Calculated properties

one Ar atom on free-standing monolayer 1H-WSe2 lacking two Se atoms, one from each face and as near each other as possible, at the transition state for passing through by r²SCAN+rVV10 (remark: bonds of the sheet break open; new bonds form within the sheet; within the noise) -> imaginary wavenumber along the path with the sheet held still 52 cm-1